{"compound": "AlN", "system": "yttrium incorporated on the aluminum sublattice complexed with carbon incorporated on the nitrogen sublattice, charge +3, atom: Y with 4 N at 2.15 to 2.95 Å and 1 C at 2.42 Å, part of the defect", "method": "PBEsol ΔSCF on r2SCAN geometries", "remark": "such values missed their lab check, which had only other elements; an unsure alignment", "ΔEB(Y 3d) relative to Y_Al (q = 0) [eV]": 1.88}